Simulation summary

1. O-vacancy–H complex near the interface of SiO₂ on the basal polar faces of 4H-SiC, 5.0 Å from interface 1 on the amorphous SiO₂ side, Si-face (0001) 4H-SiC/SiO₂ interface: HISS (remark: one site in one model; shallow levels aren't counted) stable charge with the Fermi level at the VBM of 4H-SiC 1 e, stable charge with the Fermi level at the CBM of 4H-SiC 0.00 e